compound & space group & system & theory & triaxial stiffness 3B (3 times the bulk modulus of elasticity) [GPa] \\
\hline
WSi$_2$ & I4/mmm & C11b-type, under negative hydrostatic pressure & r²SCAN & 702 \\